InGaZnO4 quenched into the amorphous state at 3 K ps⁻¹, Zn atom (bonded to 4 O at 1.97 to 2.07 Å), pristine, quenched model 1 | r2SCAN meta-GGA (remark: such values missed their lab check; a learned potential made the glass) | ⁶⁷Zn quadrupole coupling constant (C_Q) -15.6 MHz | asymmetry parameter of the nuclear quadrupole interaction 0.60